SiO2 on (001) silicon, Si dangling bond (backed by three Si, a model of the Pb1 centre) with added S near the interface, 0.7 Å on the silicon side of interface no. 2
functional: HSE
remark: one site in one model; shallow levels aren't counted; a lower structure may be missing; the passivant also bonds to other atoms
preferred charge state for a Fermi level at the Si valence-band edge: 1 e
stable charge state with the Fermi level at the conduction band minimum of Si: -1 e